First-principles data

| Formula | System | Functional | Remark | ²⁹Si HFC A_xx (principal value of smallest magnitude) [MHz] | Middle principal silicon-29 HFC value by magnitude [MHz] | Largest-magnitude principal value of the ²⁹Si hyperfine tensor [MHz] |
|---|---|---|---|---|---|---|
| Si-I | Fe on a lattice site (FeSi), charge +1, spin 3/2, about Cs symmetry, nucleus: Si with 4 Si at 2.36 to 2.38 Å, 3.8 Å from the atom with the most spin, mean of 2 alike | HSE06 hybrid DFT | not fully relaxed; may be spin-contaminated; not a gapped ground state in this method; sensitive to the k-mesh; the isotropic part lacks core polarization | -1.41 | -2.98 | -3.95 |